DFT results

baddeleyite-type HfO₂, W_Hf–Lu_Hf center, charge 0, spin 1/2, about C1 symmetry, nucleus: Lu with 7 O at 2.14 to 2.33 Å, part of the defect, 3.3 Å from the atom with the most spin by PBEsol on HSE06 geometries (remark: the isotropic part lacks core polarization) => isotropic ¹⁷⁵Lu hyperfine coupling a 36.2 MHz, axial ¹⁷⁵Lu hyperfine coupling b (A∥ = a + 2b) 1.83 MHz
gallium vacancy in the vicinity of the interface between a pseudomorphic Al₀.₂₅Ga₀.₇₅N layer and GaN(0001), 4.2 Å into the Al0.25Ga0.75N from interface 1, the Ga face, (0001), of GaN against Al0.25Ga0.75N by r²SCAN (remark: one site in one model; shallow levels aren't counted; the defect moves or rebonds away from this site) => stable charge with the Fermi level at the VBM of GaN 3 e, stable charge with the Fermi level at the CBM of GaN -3 e
vacant oxygen site near the boundary between the Al₂O₃ overlayer and arsenic-terminated In₀.₅Ga₀.₅As(001), 3.6 Å into the amorphous Al2O3 from interface 2, the lower As-terminated (001) face of In0.5Ga0.5As against Al2O3, at a site bonded to 3 Al by HISS (remark: one site in one model; shallow levels aren't counted; includes a wider rearrangement of the stack; a lower structure may be missing) => stable charge across the gap of In0.5Ga0.5As 2 e
Si dangling bond (backed by one Ge, one O and one Si) with added OH near the interface of HfO2/SiO2 on Si0.5Ge0.5(001) strained to Si, 0.4 Å into the Si₀.₅Ge₀.₅ from interface 4, lower (001) face of Si₀.₅Ge₀.₅ against SiO₂ by r²SCAN (remark: one site in one model; the site was built around H, so may be tight; a lower structure may be missing; not checked against measurements) => passivation reaction energy (negative if exothermic) exchanging atoms with O2 molecules and H2 molecules (Fermi level at mid-gap of Si0.5Ge0.5) -4.81 eV, passivation reaction energy (negative if exothermic) from H2O, releasing 1/2 H2 (Fermi level at mid-gap of Si0.5Ge0.5) -2.32 eV